Calculated properties

monoclinic CaNi₂B₂ (No. 15) was studied in r²SCAN, where its computed band gap equals 0.00 eV.
Within r²SCAN, rhombohedral Y₂MnRh₃ (No. 166) is found to have a mean Bader charge (Y) of 1.60 e, a mean Bader charge (Mn) of 0.38 e and a mean Bader charge (Rh) of -1.19 e.
Within r²SCAN, orthorhombic LaRhAg (No. 51) is found to have a plasma frequency of 3.43 eV, a rms Fermi velocity of 4.36 ×10⁵ m/s, a resistivity times mean free path of 19.8 ×10⁻¹⁶ Ω m², a lowest plasma frequency of 3.09 eV, a highest plasma frequency of 4.01 eV and a resistivity times mean free path along best axis of 14.6 ×10⁻¹⁶ Ω m².
tetragonal Rh₅Cu (No. 123) was studied in r²SCAN, where its nearest neighbours (Rh–Cu) equals 2.62 Å and its nearest neighbours (Rh–Rh) equals 2.66 Å.